{"compound": "Si(111), with one OH on each top Si atom", "system": "etch step (*Si)3Si(OH) + HBr(g) → (*Si)3SiBr + H2O(g) (HBr replacing OH), 1.15 nm² cell", "method": "transition-state theory on RPBE//r2SCAN+rVV10", "remark": "r2SCAN+rVV10 missed its lab check on barriers; a higher saddle may lie on the way; the saddle covers only a later part of the step", "log base 10 of the number of barrier crossings per second per open site from the gas at 25 °C and 1 Torr": -13.4, "log base 10 of the number of barrier crossings per second per open site from the gas at 250 °C and 1 Torr": -7.1, "log base 10 of the number of barrier crossings per second per open site from the gas at 600 °C and 1 Torr": -3.7}
{"compound": "amorphous SiO2 with 4.1 × 10¹⁴ Si-CH3 groups/cm²", "system": "etch step (*O)3Si(CH3) + HCl(g) → (*O)3SiCl + CH4(g) (HCl replacing CH3), Si center with bond distances of 1.62, 1.64 and 1.67 Å to O and 1.85 Å to C before reaction, 1.85 Å bond cleaved, 1.45 nm² simulation cell", "method": "transition-state theory on r2SCAN+rVV10", "remark": "this method missed its lab check on barriers; may include the release of crowding strain; one patch of a glass that a learned potential made; one site of one small amorphous model", "log base 10 of the number of barrier crossings per second per open site from the gas at 25 °C and 1 Torr": -24.2, "log base 10 of the number of barrier crossings per second per open site from the gas at 250 °C and 1 Torr": -12.7, "log base 10 of the number of barrier crossings per second per open site from the gas at 600 °C and 1 Torr": -6.5, "log10 of the elementary-step rate constant in s⁻¹ from the adsorbed state at T = 25 °C": -19.7, "log10 of the elementary-step rate constant in s⁻¹ from the adsorbed state at T = 250 °C": -6.3, "log10 of the elementary-step rate constant in s⁻¹ from the adsorbed state at T = 600 °C": 0.9}